Q: What does HSE06 on r2SCAN geometries give for an O atom (bonded to 2 In and 2 Zn; 2.70 Å from the defect) at an O vacancy holding one H (charge +1; as H on metal; the missing O was bonded to 2 In and 2 Zn; nearest metals Zn at 2.2 Å, Zn at 2.3 Å, In at 2.3 Å, In at 2.6 Å and In at 3.0 Å) in amorphous In-Zn oxide (In:Zn = 2:1) (remark: such values missed their lab check; a learned potential made the glass)?
A: The quadrupole coupling C_Q of ¹⁷O is -3.03 MHz.

Task: estimate the HSE06 on r2SCAN geometries result for an O atom (bonded to 3 In and 1 Ga; 3.64 Å from the defect) at interstitial H (charge -1; as a hydroxyl; nearest metals In at 2.5 Å, In at 2.7 Å, In at 2.7 Å, In at 2.7 Å and In at 2.8 Å) in amorphous In-Ga-O with In:Ga = 2:1 (remark: such values missed their lab check; a learned potential made the glass; metals trap two of the electrons, and in HSE06 such forms are almost never as stable as charge +1; includes a lasting rearrangement of the glass; the sign means little, as η is near 1).
Answer: quadrupole coupling C_Q of ¹⁷O -2.89 MHz

Task: estimate the r²SCAN result for an O atom (bonded to 3 Ga; 3.62 Å from the defect) at an O vacancy holding one H (charge +1; as H on metal; the missing O was bonded to 1 In, 2 Ga and 1 Zn; nearest metals Ga at 2.0 Å, Zn at 2.1 Å, In at 2.3 Å, Ga at 2.4 Å and Ga at 3.4 Å) in amorphous In-Ga-Zn-O (In:Ga:Zn = 2:3:1) (remark: such values missed their lab check; a learned potential made the glass; includes a lasting rearrangement of the glass).
Answer: quadrupole coupling C_Q of ¹⁷O 5.01 MHz and field-gradient asymmetry η 0.38

Task: estimate the r²SCAN result for an O atom (bonded to 2 Ga and 1 Zn; to 2 Ga and 2 Zn without the defect; 1.77 Å from the defect) at interstitial H (charge +1; as a hydroxyl; nearest metals Ga at 2.3 Å, Ga at 2.3 Å, Zn at 2.4 Å, Ga at 2.7 Å and Zn at 3.0 Å) in amorphous Ga-Zn oxide (Ga:Zn = 1:1) (remark: such values missed their lab check; a learned potential made the glass; includes a lasting rearrangement of the glass).
Answer: quadrupole coupling C_Q of ¹⁷O 4.53 MHz and field-gradient asymmetry η 0.70

Task: estimate the r2SCAN with semicore states result for an O atom (bonded to 2 In and 2 Ga at 1.86 to 2.26 Å) in amorphous In-Ga oxide (In:Ga = 1:2) (defect-free, quenched sample 4) (remark: such values missed their lab check; a learned potential made the glass).
Answer: quadrupole coupling C_Q of ¹⁷O 3.08 MHz

Q: What does LAK on r2SCAN geometries give for an O atom (bonded to 3 Ga at 1.81 to 2.06 Å) in amorphous In-Ga oxide (In:Ga = 1:5) (defect-free, quenched sample 3) (remark: such values missed their lab check; a learned potential made the glass)?
A: The quadrupole coupling C_Q of ¹⁷O is 4.76 MHz.

Task: estimate the LAK on r2SCAN geometries result for an O atom (bonded to 2 Ga and 1 Zn at 1.82 to 2.00 Å) in amorphous Ga-Zn-O with Ga:Zn = 1:5 (pristine, quenched model 7) (remark: such values missed their lab check; a learned potential made the glass).
Answer: quadrupole coupling C_Q of ¹⁷O 4.44 MHz

Task: estimate the LAK on r2SCAN geometries result for an O atom (bonded to 2 In and 1 Ga; 3.58 Å from the defect) at interstitial H (charge -1; as a hydroxyl; nearest metals In at 2.4 Å, Ga at 2.6 Å, In at 2.6 Å, In at 2.7 Å and In at 2.8 Å) in amorphous In-Ga-O with In:Ga = 3:1 (remark: such values missed their lab check; a learned potential made the glass; it may ionize in a larger cell; metals trap two of the electrons, and in HSE06 such forms are almost never as stable as charge +1).
Answer: quadrupole coupling C_Q of ¹⁷O 3.92 MHz

Q: What does r²SCAN give for an O atom (bonded to 2 In and 2 Zn; 3.70 Å from the defect) at interstitial H (charge +1; as a hydroxyl; nearest metals Zn at 2.4 Å, Zn at 2.4 Å, Zn at 2.5 Å, Zn at 2.6 Å and In at 2.8 Å) in amorphous In-Zn oxide (In:Zn = 1:2) (remark: such values missed their lab check; a learned potential made the glass)?
A: The quadrupole coupling C_Q of ¹⁷O is -3.30 MHz and the field-gradient asymmetry η is 0.34.

Q: What does LAK on r2SCAN geometries give for an O atom (bonded to 3 In and 1 Ga; to 3 In without the defect; 3.94 Å from the defect) at an O vacancy (charge +2; the missing O was bonded to 1 In and 2 Ga; nearest metals In at 2.3 Å, Ga at 2.3 Å, Ga at 2.4 Å, In at 2.9 Å and In at 3.4 Å) in amorphous In-Ga-Zn-O (In:Ga:Zn = 3:2:1) (remark: such values missed their lab check; a learned potential made the glass; includes a lasting rearrangement of the glass)?
A: The quadrupole coupling C_Q of ¹⁷O is -1.80 MHz.

Task: estimate the r²SCAN result for an O atom (bonded to 2 In, 1 Ga and 1 Zn; to 2 In and 1 Ga without the defect; 2.79 Å from the defect) at an O vacancy with one H 3.0 Å away (charge -1; as H on metal; the missing O was bonded to 1 In, 1 Ga and 1 Zn; the metals nearest to the vacant site are Zn at 1.6 Å, In at 2.0 Å, Ga at 2.5 Å, Zn at 3.1 Å and Zn at 3.5 Å) in amorphous InGaZnO<sub>4</sub> generated with a cooling rate of 270 K/ps (remark: such values missed their lab check; a learned potential made the glass; it may ionize in a larger cell; metals trap two of the electrons, and in HSE06 such forms are almost never as stable as charge +1; includes a lasting rearrangement of the glass).
Answer: quadrupole coupling C_Q of ¹⁷O 3.87 MHz and field-gradient asymmetry η 0.47

Q: What does HSE06 on r2SCAN geometries give for an O atom (bonded to 2 Ga and 2 Zn; 3.46 Å from the defect) at interstitial H (charge -1; as H on metal; nearest metals Ga at 1.6 Å, Ga at 2.0 Å, Ga at 2.5 Å, Ga at 3.1 Å and Zn at 3.4 Å) in amorphous Ga-Zn oxide (Ga:Zn = 2:1) (remark: such values missed their lab check; a learned potential made the glass; usually not the lowest form at this charge)?
A: The quadrupole coupling C_Q of ¹⁷O is -3.92 MHz.

Task: estimate the HSE06 on r2SCAN geometries result for an O atom (bonded to 2 In and 1 Ga; 3.27 Å from the defect) at an O vacancy (charge 0; the missing O was bonded to 1 In and 2 Ga; nearest metals In at 1.5 Å, Ga at 1.8 Å, Ga at 2.5 Å, Ga at 3.0 Å and Ga at 3.6 Å) in amorphous In-Ga-O with In:Ga = 1:1 (remark: such values missed their lab check; a learned potential made the glass).
Answer: quadrupole coupling C_Q of ¹⁷O 4.98 MHz

Task: estimate the r2SCAN with semicore states result for an O atom (bonded to 4 Zn at 1.87 to 2.32 Å) in amorphous Ga-Zn-O with Ga:Zn = 1:2 (pristine, quenched model 6) (remark: such values missed their lab check; a learned potential made the glass).
Answer: quadrupole coupling C_Q of ¹⁷O 3.85 MHz

Task: estimate the LAK on r2SCAN geometries result for an O atom (bonded to 3 Ga; 3.68 Å from the defect) at an O vacancy (charge +2; the missing O was bonded to 3 Ga; nearest metals Ga at 1.4 Å, Ga at 2.0 Å, Ga at 2.3 Å, Ga at 2.7 Å and Ga at 3.3 Å) in amorphous Ga2O3 (remark: such values missed their lab check; a learned potential made the glass).
Answer: quadrupole coupling C_Q of ¹⁷O 5.11 MHz

Task: estimate the r²SCAN result for an O atom (of a hydroxyl; neighbours Ga at 1.95 Å (which has 4 O), Zn at 2.23 Å (5 O), In at 2.42 Å (5 O); H at 0.984 Å; 0.98 Å from the defect) at an O vacancy holding two H (charge +2; as one H on metal and a hydroxyl; the missing O was bonded to 1 In, 1 Ga and 1 Zn; nearest metals Ga at 2.0 Å, In at 2.2 Å, Zn at 2.2 Å, Ga at 3.2 Å and Ga at 3.8 Å) in amorphous In-Ga-Zn-O (In:Ga:Zn = 1:4:1) (remark: such values missed their lab check; a learned potential made the glass).
Answer: quadrupole coupling C_Q of ¹⁷O -4.88 MHz and field-gradient asymmetry η 0.79

Task: estimate the LAK on r2SCAN geometries result for an O atom (bonded to 1 In and 3 Zn; 3.38 Å from the defect) at an O vacancy (charge +2; the missing O was bonded to 2 In and 1 Zn; nearest metals Zn at 2.2 Å, In at 2.6 Å, In at 2.6 Å, Zn at 2.9 Å and In at 3.1 Å) in amorphous In-Ga-Zn oxide (In:Ga:Zn = 3:1:2) (remark: such values missed their lab check; a learned potential made the glass).
Answer: quadrupole coupling C_Q of ¹⁷O 2.60 MHz

Q: What does HSE06 on r2SCAN geometries give for an O atom (bonded to 2 In and 1 Zn; 3.29 Å from the defect) at an O vacancy holding two H (charge +2; as one H on metal and a hydroxyl; the missing O was bonded to 4 In; nearest metals In at 2.2 Å, In at 2.2 Å, In at 2.5 Å, Zn at 3.0 Å and In at 3.1 Å) in amorphous In-Ga-Zn-O (In:Ga:Zn = 2:1:3) (remark: such values missed their lab check; a learned potential made the glass; includes a lasting rearrangement of the glass)?
A: The quadrupole coupling C_Q of ¹⁷O is 4.90 MHz.

Task: estimate the LAK on r2SCAN geometries result for an O atom (bonded to 1 In, 1 Ga and 2 Zn at 1.87 to 2.15 Å) in amorphous In-Ga-Zn-O (In:Ga:Zn = 1:3:6) (pristine, quenched model 8) (remark: such values missed their lab check; a learned potential made the glass).
Answer: quadrupole coupling C_Q of ¹⁷O 2.45 MHz